## AgZn2Zr (P4/mmm)
PET-MAD-S 1.6 (machine-learned potential) results
lowest optical phonon frequency at Γ (imaginary shown as negative): 114.7 1/cm

## Y2AuGe (Amm2)
r²SCAN results
lowest optical phonon frequency at Γ (imaginary shown as negative): 85.02 1/cm

## CdMgSSe (P3m1)
r²SCAN results
lowest optical phonon frequency at Γ (imaginary shown as negative): 59.07 1/cm
mean phonon thermal conductivity κph at a temperature of 300 K: 9.947 W/(m K)
phonon thermal conductivity κph in the plane normal to c at 300 K: 11.09 W/(m K)
κL,c(300 K): 7.667 W/(m K)
mean phonon thermal conductivity κph at 300 K, excluding phonon-isotope scattering: 10.30 W/(m K)

## W5Ag (Cmmm), -2% biaxial strain in the (001) plane
EAM (force field) results
lowest optical phonon frequency at Γ (imaginary shown as negative): 115.3 1/cm

## OsV5 (Cmmm)
r²SCAN results
lowest optical phonon frequency at Γ (imaginary shown as negative): 188.8 1/cm

## C2NNbW2 (Amm2)
PBEsol results
lowest optical phonon frequency at Γ (imaginary shown as negative): 195.7 1/cm
dimensionless electron–phonon coupling λel-ph: 0.114
mean free path of electrons at 300 K: 23.88 nm

## MgBeGe2As4 (I-4), on the lattice of MgBeSn2As4
PET-OMAD-S (machine-learned potential) results
lowest optical phonon frequency at Γ (imaginary shown as negative): 85.68 1/cm

## Be2Hg2S5Zn (I-4m2), -2.4% uniaxial strain along [110]
r²SCAN results
lowest optical phonon frequency at Γ (imaginary shown as negative): 17.74 1/cm
direction-averaged optical dielectric constant: 6.544
directionally averaged long-wavelength refractive index: 2.558

## RbKAuAs (P21/m), -2.25% biaxial strain in the (010) plane, other dimensions held
PBEsol results
lowest optical phonon frequency at Γ (imaginary shown as negative): 44.47 1/cm

## GaNbO4 (I-4)
PET-OMAD-S (machine-learned potential) results
lowest optical phonon frequency at Γ (imaginary shown as negative): 16.83 1/cm

## Al2B3P5 (Imm2)
PBEsol results
lowest optical phonon frequency at Γ (imaginary shown as negative): 99.77 1/cm

## Al2In2NP3 (P3m1)
GFN1-xTB (tight binding) results
lowest optical phonon frequency at Γ (imaginary shown as negative): 42.68 1/cm